At the PBEsol level, K impurity at the Σ5 (310)[001] symmetric tilt grain boundary in face-centered cubic Au (Γ = 1/0.54 atoms/nm²) (remark: the same calculation in r2SCAN missed its lab check) shows an E_seg,min (from a bulk Au substitutional site, negative if bound) of -1.37 eV.